Simulation summary

r2SCAN+rVV10 gives Nb (110) bonded to Zr-terminated SrZrO<sub>3</sub> (101) a spacing of 1.74 Å.
r2SCAN+rVV10 predicts that Mo (110) bonded to Y<sub>2</sub>SiO<sub>5</sub> (−111) has a spacing of 1.47 Å.
r2SCAN+rVV10 predicts that Cr(110) on Ca-ended CaSnO3(010) (orthorhombic perovskite structure) has a spacing of 1.33 Å.
r2SCAN+rVV10 predicts that Cr (110) bonded to La-terminated La<sub>2</sub>SiO<sub>5</sub> (010) has a spacing of 1.38 Å.
r2SCAN+rVV10 gives Pt (111) bonded to brookite-structured TiO<sub>2</sub> (110) a spacing of 2.09 Å.
r2SCAN+rVV10 predicts that Pt (001) bonded to β-gallia-structured Ga<sub>2</sub>O<sub>3</sub> (010) has a spacing of 1.84 Å.
r2SCAN+rVV10 gives Pb (111) bonded to ZnO (10−10) a spacing of 2.42 Å.
r2SCAN+rVV10 predicts that Pd (001) bonded to Zr-terminated CaZrO<sub>3</sub> (010) has a spacing of 2.10 Å.
r2SCAN+rVV10 predicts that Cu (111) bonded to SnO<sub>2</sub> (100) has a spacing of 1.63 Å.
r2SCAN+rVV10 predicts that Pd(111) on Pb-ended PbTiO3(100) (tetragonal perovskite structure) has a spacing of 2.40 Å.
r2SCAN+rVV10 gives Cr(110) on TeO2(101) (paratellurite structure) (remark: the interface didn't stay intact) a spacing of 0.07 Å.
r2SCAN+rVV10 gives W (110) bonded to O-terminated PdCoO<sub>2</sub> (0001) a spacing of 1.62 Å.
r2SCAN+rVV10 gives Cu (001) bonded to BAs (110) a spacing of 1.97 Å.
r2SCAN+rVV10 gives Al (111) bonded to V-terminated V<sub>2</sub>AlC (0001) a spacing of 2.11 Å.
r2SCAN+rVV10 predicts that Ir(111) on Ta3N5(011) (pseudobrookite structure) has a spacing of 1.56 Å.
r2SCAN+rVV10 gives Pd (001) bonded to SrO (001) a spacing of 2.51 Å.
r2SCAN+rVV10 predicts that Nb (110) bonded to BaO-terminated BaSnO<sub>3</sub> (001) has a spacing of 2.39 Å.
r2SCAN+rVV10 predicts that Ru (0001) bonded to rutile-structured TiO<sub>2</sub> (101) has a spacing of 1.76 Å.
r2SCAN+rVV10 gives CuAu (101) bonded to SnO2-terminated BaSnO<sub>3</sub> (001) a spacing of 2.19 Å.
r2SCAN+rVV10 gives Tl (0001) bonded to rutile-structured GeO<sub>2</sub> (110) a spacing of 2.04 Å.
r2SCAN+rVV10 gives Pt<sub>3</sub>Sn (111) bonded to polar orthorhombic hafnia-structured ZrO<sub>2</sub> (110) a spacing of 2.22 Å.
r2SCAN+rVV10 predicts that Pb (111) bonded to MgO (110) has a spacing of 2.53 Å.
r2SCAN+rVV10 predicts that Os (0001) bonded to Mo<sub>2</sub>C (101) has a spacing of 1.88 Å.
r2SCAN+rVV10 predicts that Pt (001) bonded to La<sub>2</sub>O<sub>3</sub> (0001) has a spacing of 1.97 Å.